monoclinic HfO2(001) hydroxylated to 7.6 bridged OH groups/nm², surface Hf atom (bonded to 6 O, and to N of the adsorbate; 1.0 Å below the adsorbate-free surface's top heavy atom) beside intact adsorbed HfCp(NMe2)3, coverage 0.95 per nm² / HSE06 ΔSCF on r2SCAN+rVV10 geometries (remark: its lab check passed, but had no case like this; partly dissociated, with a bond stretched by over 18%; its calibration, in a metal, may not carry over; at best metastable, as a reacted form is lower; less sure for a transition metal in a compound) / Hf 4f7/2 core-level binding energy (CLBE, from the surface's pre-adsorption vacuum level, aligned to one measured peak): 21.46 eV